First-principles data

When the elementary step Ru(C₆H₆)(CHD)* → Ru(C₆H₆)* + CHD* over Ru(101̄1) (chd: 1,3-cyclohexadiene) is calculated with rev-vdW-DF2 (remark: this method missed its lab check; the path may rise further; only an estimate, as no saddle converged), the activation energy (E_a) relative to the adsorbed reactant state is 1.25 eV and the transition-state energy relative to the gas-phase reactant is -0.71 eV.
When the Σ7 (41-50)[0001] symmetric tilt grain boundary in hcp Hf is calculated with r²SCAN + Landauer transport (remark: this method missed its lab check; may include another fault beside the boundary; a lower structure may exist; may depend on the cell's size; the boundary is a wide layer), the specific resistance is 3.74 fΩ m², the mean probability of electron backscattering at the interface is 65.8 % and the Landauer conductance per unit area is 0.1757 ×10¹⁵ S/m².
We ran ωB97M-V/C-PCM//B3LYP-D4 on the aqueous cleavage of the Ge-Ge bond of GeH(GeH3)(OH)-GeH3 (a cluster model of germanium) by HF with H3O⁺ (3 further explicit waters, etchant at 1 mol/L, its parts already together, an alternative to the lowest path found, direct path with no adduct) (remark: this method missed its lab check; the vibrations don't confirm a saddle; ωB97M-V's barriers for Ge and SiGe are far above those from measured etch rates) and found that its largest free energy barrier at 25 °C measured from the reactants or any preceding minimum is 166.7 kJ mol⁻¹.
We ran GGA-PBEsol on ZrN (#225) (under uniaxial compression along [111], all other stress components relaxed) and found that its σ_true (compression positive) at compressive strain ε = 12% is 40.2 GPa, its σ_true (compression positive) at compressive strain ε = 14% is 45.7 GPa, its σ_true (compression positive) at compressive strain ε = 16% is 50.6 GPa, its σ_true (compression positive) at compressive strain ε = 18% is 53.5 GPa, its σ_true (compression positive) at compressive strain ε = 20% is 53.9 GPa and its σ_true (compression positive) at compressive strain ε = 22% is 52.1 GPa.
When interstitial hydrogen in amorphous indium gallium tin oxide (In:Ga:Sn = 4:1:1) is calculated with HISS (remark: a learned potential made the glass; the activation energy is too high, to judge by measurements on In-Ga-Zn oxides), the standard deviation over samples of the long-range migration barrier from the deepest site, charge +1 is 0.16 eV.
We ran LAK with a full core hole on r²SCAN geometries on an O atom (neighbours Ga at 1.82 Å (which has 4 O), Zn at 1.97 Å (4 O), Zn at 2.02 Å (5 O), Zn at 2.03 Å (5 O)) in a-In–Ga–Zn–O with cation ratio In:Ga:Zn = 5:1:6 (defect-free quenched model 7 in its rearranged, lower-energy state, convolved with a 1 eV broadening function, energy axis calibrated on the observed ZnO peak) (remark: not checked against measurements; a learned potential made the glass) and found that its σ_abs at the only O K-edge peak is 1.42 Mb.
When the band of the bend of OH bonded to two Al (mixed with the rock of CH3 bonded to Si; the lower in wavenumber of 2 such; 6 modes per cell) at the reacting site before the step O-SiMe3* + TiCl4 → O-TiCl3* + SiMe3Cl (earlier: SiMe3(NMe2) binds at O-H and loses NMe2 as HNMe2) on hydroxylated α-Al2O3(0001), with 15.3 bridging OH per nm² (1.4 nm² cell) is calculated with GGA-PBEsol (remark: not checked against measurements), the IR band intensity per simulation cell (electric field along the surface normal) is 59 km/mol.
When an O vacancy with added N near the Al₂O₃/Al₀.₂₅Ga₀.₇₅N(0001) interface (Al₂O₃/Al₀.₂₅Ga₀.₇₅N interface #1 (Ga-polar, (0001)), 0.8 Å on the amorphous Al₂O₃ side) is calculated with HSE06 hybrid DFT (remark: one site in one model), the M_tot (spin) for charge state +1 is 0.00 Bohr magnetons, the nearest-neighbour distance of the N atom (N–N), q = +1 is 1.593 Å and the intrinsic atomic orbital (IAO) partial charge of N in charge state +1 is -0.66 e.